Ba2TiMnO6 (space group Fm-3m), on the lattice of Ba2ZrMnO6
functional: HSE06
remark: without LO-TO splitting
highest-frequency Γ mode without LO–TO splitting: 644 cm^-1